[HSE06@PBE] InPS2Te2 (space group C2): calculated bandgap = 0.94 eV
[LAK] Cu2GaAl2 (space group P3m1, #156), under 4 GPa: calculated bandgap = 0.00 eV
[HSEsol] ordered Hf0.5Zr0.5Se2 (space group R-3m, #166): calculated bandgap = 0.00 eV
[HSE06+D3(BJ)-ATM] InS, two-dimensional structure, uniaxial ΔL/L_0 = +0.8% along the in-plane direction orthogonal to a shortest lattice vector: calculated bandgap = 2.79 eV